First-principles data

When VCrB3 (Cmcm) is calculated with PBE, the magnetization M is 0.00 μ_B/atom.
When CNSF3 (Cmc21, no. 36) is calculated with r2SCAN+D4, the magnetization M is 0.00 μ_B/atom.
When LuOBr (R-3m) is calculated with r2SCAN+D4, the magnetization M is 0.00 μ_B/atom.
We ran r2SCAN+rVV10 on InSb2Se3 (P-3m1, no. 164) and found that its magnetization M is 0.00 μ_B/atom.
When ScGdSi2 (Pmmn, no. 59) is calculated with PBE, the magnetization M is 0.00 μ_B/atom.
When RhSc4Y (Cmcm, no. 63) is calculated with PBE, the magnetization M is 0.00 μ_B/atom.
We ran r2SCAN+U on Ge2V3O10 (P42/mnm, no. 136) and found that its magnetization M is 0.00 μ_B/atom.
When SnInMn (P4/nmm, no. 129) is calculated with PBE, the magnetization M is 0.00 μ_B/atom.
When Cu2Cr3SbSe8 (R-3m) is calculated with r²SCAN, the magnetization M is 0.60 μ_B/atom.
We ran r²SCAN on CuNi5Mg2B (I4/mmm, no. 139) and found that its magnetization M is 0.00 μ_B/atom.
When Fe2Sr3O5I2 (I4/mmm, no. 139) is calculated with r²SCAN, the magnetization M is 0.00 μ_B/atom.
When Li3AlTeO6 (C2) is calculated with r²SCAN, the magnetization M is 0.00 μ_B/atom.
We ran PBEsol on Ti2CoS4 (Fd-3m, no. 227) (remark: the magnetic order is undecided) and found that its magnetization M is 0.16 μ_B/atom.
We ran r²SCAN on ZnCo5 (P-3m1, no. 164) and found that its magnetization M is 1.54 μ_B/atom.
When LiGeBO3 (P-1, no. 2) is calculated with HSE06, the magnetization M is 0.00 μ_B/atom.
We ran r2SCAN+rVV10 on Bi4Ag3La3 (I-43d, no. 220) and found that its magnetization M is 0.00 μ_B/atom.
When BeS2O7 (P-421m, no. 113) is calculated with r2SCAN+rVV10, the magnetization M is 0.00 μ_B/atom.
When NiLiF4 (P1, no. 1) is calculated with r2SCAN+U, the magnetization M is 0.00 μ_B/atom.
We ran r2SCAN+rVV10 on CdAl2HfS6 (P-3m1) and found that its magnetization M is 0.00 μ_B/atom.
When GaAlSi2O6 (Fmm2) is calculated with r²SCAN, the magnetization M is 0.00 μ_B/atom.
We ran HSE06+D3 on HfGeBr6 (P312, no. 149) and found that its magnetization M is 0.00 μ_B/atom.
We ran r2SCAN+U+rVV10 on TaMnO4 (P-1, no. 2) and found that its magnetization M is 0.00 μ_B/atom.
We ran r2SCAN+rVV10 on PbSn3Te4 (Pm-3m) and found that its magnetization M is 0.00 μ_B/atom.
When Fe3Ca5O12 (P-1, no. 2) is calculated with r2SCAN+U (remark: the magnetic order is undecided), the magnetization M is 0.61 μ_B/atom.
When NiFe2F7 (C2) is calculated with r2SCAN+U, the magnetization M is 0.70 μ_B/atom.
When double perovskite barium manganese tungstate is calculated with r2SCANh, the magnetization M is 0.00 μ_B/atom.
When Mn2CaAs2 (I4/mmm, no. 139) is calculated with r²SCAN, the magnetization M is 0.00 μ_B/atom.
When CuV3Ta2 (P63/mmc, no. 194) is calculated with r²SCAN, the magnetization M is 0.00 μ_B/atom.
We ran r²SCAN on GaAg4Tm (P63mc, no. 186) (remark: 4f moments left out) and found that its magnetization M is 0.00 μ_B/atom.
When CuCsTeSe2 (C2/c, no. 15) is calculated with r2SCAN+rVV10, the magnetization M is 0.00 μ_B/atom.
When Ru2ScB3 (Cmcm, no. 63) is calculated with PBE, the magnetization M is 0.00 μ_B/atom.
When NiLa2O4 (I4/mmm, no. 139) is calculated with PBE+U, the magnetization M is 0.00 μ_B/atom.